{"formula": "TlV3O8", "sg": "P21/m", "xc": "r²SCAN", "crystallographic density D_x [g/cm3]": 4.76, "E_hull (compound itself excluded from the hull) [meV atom⁻¹]": 7, "atomisation energy per atom [eV/atom]": 5.57}
{"formula": "Nb7Bi", "sg": "Im-3m", "xc": "r²SCAN", "crystallographic density D_x [g/cm3]": 9.54, "E_hull (compound itself excluded from the hull) [meV atom⁻¹]": 49, "atomisation energy per atom [eV/atom]": 5.89, "total DOS at the Fermi energy [per eV per atom]": 0.70}
{"formula": "Ag3PSe4", "sg": "I-42m", "xc": "r2SCAN+rVV10", "crystallographic density D_x [g/cm3]": 5.64, "E_hull (compound itself excluded from the hull) [meV atom⁻¹]": 41, "atomisation energy per atom [eV/atom]": 3.09}
{"formula": "LuB", "sg": "R-3m", "xc": "r2SCAN+rVV10", "crystallographic density D_x [g/cm3]": 10.06, "E_hull (compound itself excluded from the hull) [meV atom⁻¹]": 61, "atomisation energy per atom [eV/atom]": 5.98, "total DOS at the Fermi energy [per eV per atom]": 0.55}
{"formula": "chalcopyrite MgGeSb2", "xc": "r²SCAN", "crystallographic density D_x [g/cm3]": 4.50, "E_hull (compound itself excluded from the hull) [meV atom⁻¹]": 76, "atomisation energy per atom [eV/atom]": 2.81}
{"formula": "Rb3LiF4", "sg": "R-3c", "xc": "r2SCAN+rVV10", "crystallographic density D_x [g/cm3]": 3.73, "E_hull (compound itself excluded from the hull) [meV atom⁻¹]": 33, "atomisation energy per atom [eV/atom]": 3.91}
{"formula": "CaPr2Y2Zn3", "sg": "P4/mmm", "xc": "r²SCAN", "crystallographic density D_x [g/cm3]": 5.24, "E_hull (compound itself excluded from the hull) [meV atom⁻¹]": 19, "total DOS at the Fermi energy [per eV per atom]": 0.87}
{"formula": "CaRhIn4", "sg": "Pmma", "xc": "r²SCAN", "crystallographic density D_x [g/cm3]": 7.24, "E_hull (compound itself excluded from the hull) [meV atom⁻¹]": -7, "atomisation energy per atom [eV/atom]": 3.37, "total DOS at the Fermi energy [per eV per atom]": 0.21}